First-principles data

Rb<sub>3</sub>RhF<sub>6</sub> in P-1, neutral F vacancy (site 1 of 3), supercell size: 30 atoms by GAM => net spin moment of the cell 1 μB, largest spin moment on one atom 0.741 μB